DFT results

Within optB88-vdW//rev-vdW-DF2, SiH2I adsorbed on Ru/Si-terminated CsCl-type RuSi(110) precovered with 12.3 O per nm² (0.97 nm² cell) (remark: the same calculation in rev-vdW-DF2 missed its lab check on clean surfaces; the surface itself rearranges; the layer rearranges into a lower form than its reference; an adsorbed state may be short-lived; the layer has a lower arrangement that the search missed; the search may have missed a lower arrangement of the layer; may include a further rebuilding of the surface) is found to have a formation energy E_f with respect to gaseous SiH4, HI and H2 of -1.32 eV and an adsorption energy relative to that on the clean surface (positive = destabilized) of 0.94 eV.
Within r2SCAN+rVV10//rev-vdW-DF2, atomic O on CO-precovered Ir(111) (7.8 CO/nm²) (surface cell area 1.03 nm²) (remark: the same calculation in rev-vdW-DF2 missed its lab check on clean surfaces) is found to have a formation energy relative to H2O(g) and H2(g) of 0.67 eV and an adsorption energy relative to that on the clean surface (positive = destabilized) of 0.24 eV.
Within RPBE//rev-vdW-DF2, SiHI2* on Si-terminated tetragonal WSi2(112) with I* preadsorbed at 5.6 nm⁻² (surface cell area 1.24 nm²) (remark: the same calculation in rev-vdW-DF2 missed its lab check on clean surfaces; the surface itself rearranges; the layer rearranges into a higher form than its reference, and a lower one may exist; the layer has a lower arrangement that the search missed; may include a further rebuilding of the surface) is found to have a formation energy E_f with respect to gaseous HI, SiH4 and H2 of 0.50 eV.
adsorbed CHNH2 on Al/Ru-terminated RuAl(110) was studied in rev-vdW-DF2 (remark: this method missed its lab check), where its formation energy E_f with respect to gaseous CH4, NH3 and H2 equals 0.65 eV.
Within RPBE//rev-vdW-DF2, SiH3SiHSiH3 adsorbed on the N(CH3)2-precovered Si-terminated NbSi2(10-12) surface (3.9 N(CH3)2/nm²) (surface cell area 1.53 nm²) (remark: the same calculation in rev-vdW-DF2 missed its lab check on clean surfaces; the surface itself rearranges; the layer rearranges into a higher form than its reference, and a lower one may exist; an adsorbed state may be short-lived) is found to have a formation energy relative to SiH4(g) and H2(g) of 0.80 eV and an adsorption energy relative to that on the clean surface (positive = destabilized) of 1.35 eV.
interstitial H near the SiO2/4H-SiC interfaces on both polar faces (model 3) (2.3 Å into the 4H-SiC from interface 2, the C face, (000-1), of 4H-SiC against SiO2, bonded to 1 C at charge +1, bonded to 3 Si at charge -1, Fermi level at the VBM of 4H-SiC, against H2 molecules) was studied in r2SCAN (remark: one site in one model; its depth differs with its charge; not checked against measurements), where its E^f (q = -1) equals 3.88 eV.
Within r2SCAN, H interstitial close to the Si(001)/SiO2 interface (0.4 Å into amorphous SiO2 from interface 1, bonded to 1 O at charge +1 and to 1 Si at charge -1, EF at the Si VBM, H2 molecule reference) (remark: one site in one model; not checked against measurements) is found to have an E^f (q = +1) of 0.90 eV and an E^f (q = -1) of 1.92 eV.
NH2NH on the (321) surface of molybdenum precovered with 10.8 fluorine atoms per nm² (surface cell area 1.11 nm²) was studied in RPBE//rev-vdW-DF2 (remark: the same calculation in rev-vdW-DF2 missed its lab check on clean surfaces), where its formation energy relative to NH3(g) and H2(g) equals 1.66 eV and its adsorption energy relative to that on the clean surface (positive = destabilized) equals 1.12 eV.